Q: What does r2SCAN+rVV10 with HSE06 band edges give for a Ge substitutional on W in 2H-tungsten(IV) sulfide (P63/mmc, #194)?
A: The transition level above valence band (0/-1) is 0.34 eV, the transition level below conduction band (0/-1) is 1.23 eV, the transition level above valence band (-1/-2) is 0.92 eV and the transition level below conduction band (-1/-2) is 0.66 eV.

Task: estimate the DD-RSH-CAM result for a Mn substitutional on W in N2 O1 Sr1 W1 (P1, #1) (site 1a at 0.1 0.16 0.61) (remark: further charges may be stable).
Answer: transition level above valence band (-1/-2) 0.85 eV and transition level below conduction band (-1/-2) 0.67 eV

Q: What does r2SCAN+rVV10 with HSE06 band edges give for a F substitutional on Te in Ag2 Hg1 S2 Sn1 Te2 (C2, #5)?
A: The transition level above valence band (+1/0) is 0.65 eV and the transition level below conduction band (+1/0) is 0.01 eV.

Q: What does hybrid DFT (HSE06) give for a N substitutional on O in zirconium(IV) silicate (I41/amd, #141)?
A: The transition level above valence band (+2/+1) is 1.16 eV, the transition level below conduction band (+2/+1) is 5.29 eV, the transition level above valence band (+1/0) is 1.46 eV, the transition level below conduction band (+1/0) is 4.99 eV, the transition level above valence band (0/-1) is 2.47 eV and the transition level below conduction band (0/-1) is 3.98 eV.

Q: What does hybrid DFT (HSE06) give for S vacancy in Cd4Te3S (Pmn21)?
A: The transition level above valence band (+2/0) is 0.78 eV and the transition level below conduction band (+2/0) is 0.86 eV.

Task: estimate the r2SCAN+rVV10 with HSE06 band edges result for a N substitutional on Se in β-indium(II) selenide.
Answer: transition level above valence band (0/-1) 0.40 eV and transition level below conduction band (0/-1) 0.80 eV

Task: estimate the DD-RSH-CAM result for an Al substitutional on Mg in ordered Mg0.25Cd0.5Zn0.25Te (I-4, #82).
Answer: transition level above valence band (+1/0) 2.60 eV, transition level below conduction band (+1/0) 0.02 eV, transition level above valence band (0/-1) 2.61 eV and transition level below conduction band (0/-1) 0.01 eV

Q: What does r2SCAN+rVV10 with HSE06 band edges give for Sb vacancy in CdGa4Sb4Se (R3m) (site 3a at 0 0 0.95) (remark: further charges may be stable)?
A: The transition level above valence band (0/-1) is 0.18 eV, the transition level below conduction band (0/-1) is 0.61 eV, the transition level above valence band (-1/-2) is 0.79 eV and the transition level below conduction band (-1/-2) is 0.01 eV.

Task: estimate the hybrid DFT (HSE06) result for a S substitutional on F in lithium hexafluorotantalate (R-3, #148) (remark: further charges may be stable).
Answer: transition level above valence band (+3/+1) 3.51 eV, transition level below conduction band (+3/+1) 5.10 eV, transition level above valence band (+1/0) 4.23 eV, transition level below conduction band (+1/0) 4.39 eV, transition level above valence band (0/-1) 5.66 eV and transition level below conduction band (0/-1) 2.95 eV

Task: estimate the DFT (r2SCAN) result for a C substitutional on Si adjacent to a C substitutional on N in beta-trisilicon tetranitride.
Answer: transition level above valence band (+3/+2) -0.69 eV, transition level above valence band (+2/+1) -0.30 eV, transition level above valence band (+1/0) 0.11 eV, transition level above valence band (0/-1) 1.59 eV and transition level above valence band (-1/-3) 4.06 eV

Q: What does r2SCAN+rVV10 with HSE06 band edges give for a Te self-interstitial in ordered Mg0.5Zn0.5Te (I-42d, #122) (remark: further charges may be stable)?
A: The transition level above valence band (+2/0) is 0.29 eV, the transition level below conduction band (+2/0) is 2.50 eV, the transition level above valence band (0/-1) is 2.47 eV, the transition level below conduction band (0/-1) is 0.32 eV, the transition level above valence band (-1/-2) is 2.63 eV and the transition level below conduction band (-1/-2) is 0.16 eV.

Task: estimate the r2SCAN with HSE06 band edges result for an Al-on-N antisite in ordered Sc0.5Al0.5N (Pmc21, #26) (site 2a at 0 0.18 0.56) (remark: further charges may be stable).
Answer: transition level above valence band (0/-1) 3.18 eV, transition level below conduction band (0/-1) 1.05 eV, transition level above valence band (-1/-2) 3.59 eV and transition level below conduction band (-1/-2) 0.64 eV